- ScVCr2O6 in R3, neutral H interstitial (H_i), 40-site supercell: r²SCAN+rVV10 net spin moment of the cell 15 μB, largest spin moment on one atom 2.515 μB
- α-molybdic oxide, Au at the Mo position (AuMo), doped with 12.5% gold: rev-vdW-DF2 net spin moment of the cell 0.997 μB, largest spin moment on one atom 0.657 μB
- SbBrCl3 in P1, S at the Br position (SBr) (site 1 of 2), 1-in-6 replacement: rVV10 net spin moment of the cell 1 μB, largest spin moment on one atom 0.625 μB
- Al5As2Sb3 in R3m, neutral Al vacancy (VAl) (site 5 of 5), 40-site supercell: r²SCAN+D3(BJ)-ATM (remark: doubtful) net spin moment of the cell 1.029 μB
- K4MnCl6 in Im-3m, S substituting for Cl, 1 in 18: r²SCAN+rVV10 net spin moment of the cell 14 μB, largest spin moment on one atom 4.563 μB
- baddeleyite-type TaNO, Re at the Ta position (ReTa), 1-in-8 replacement: r²SCAN net spin moment of the cell 1.999 μB
- Al2PAs in Pca2_1, neutral P vacancy (VP), 32-site supercell: TM net spin moment of the cell 0.956 μB, largest spin moment on one atom 0.079 μB
- KHBr2 in I4/mcm, S substituting for Br, 1 in 16: WC net spin moment of the cell 1 μB, largest spin moment on one atom 0.638 μB